- NiRh₃Ir₃ (#176): r²SCAN paramagnetic Curie–Weiss temperature 142 K
- Zr₄CoSi (#124): r²SCAN paramagnetic Curie–Weiss temperature 74 K
- Eu₂Pd₂In (#15): r2SCAN+U paramagnetic Curie–Weiss temperature 32 K
- Cs₂EuCl₄ (#139): r2SCAN+U paramagnetic Curie–Weiss temperature -2.4 K
- MnCr₂S₄ (manganese thiochromite) (#12): r²SCAN paramagnetic Curie–Weiss temperature -238 K [observed: Curie-Weiss temperature = -325 K (monoclinic NiAs-defect high-pressure form, Curie-Weiss fit above 150 K)]
- Bi₂NiRuO₈ (#65): r²SCAN paramagnetic Curie–Weiss temperature -109 K
- ScTi3Sb2 (I4mm): r²SCAN paramagnetic Curie–Weiss temperature 26 K
- Ba₈Mn₈O₂₁ (#6): r²SCAN paramagnetic Curie–Weiss temperature -404 K
- Ti₄Zn₅Ga₂ (#10): r²SCAN paramagnetic Curie–Weiss temperature 127 K
- In₃MoO₇ (#4): r²SCAN paramagnetic Curie–Weiss temperature 41 K
- ZrRu₂ (#227): r²SCAN paramagnetic Curie–Weiss temperature 96 K
- EuPd2Ge (Pnma): r2SCAN+U paramagnetic Curie–Weiss temperature 7.8 K
- MgMn₆Nb₄O₁₈ (#143): r²SCAN paramagnetic Curie–Weiss temperature -231 K
- LiEuSb (#62): r2SCAN+U paramagnetic Curie–Weiss temperature -1.2 K
- Mn3Cr3Te2O16 (P1): r²SCAN paramagnetic Curie–Weiss temperature 0.60 K
- EuClF (P4/nmm): r2SCAN+U paramagnetic Curie–Weiss temperature 2.0 K